crystal & symmetry & theory & result \\
\hline
Zr6CS3 & P21/c & r2SCAN meta-GGA & DOS at E_F 0.55 per eV per atom \\
monoclinic Cu2C5NH4SBr & #7 & r2SCAN meta-GGA & electron effective mass m* 2.40 m_e \\
MnPd3In2 & P4/mmm & r2SCAN meta-GGA & atomic volume 16.6 Å^3/atom \\
tetragonal Cu2AsSe4 & #111 & r2SCAN meta-GGA & ε_2^inter(0.5 eV) 19; ε_2^inter(0.75 eV) 12; ε_2^inter(1 eV) 9.9; ε_2^inter(1.25 eV) 5.7; ε_2^inter(1.5 eV) 6.4; ε_2^inter(2 eV) 5.9 \\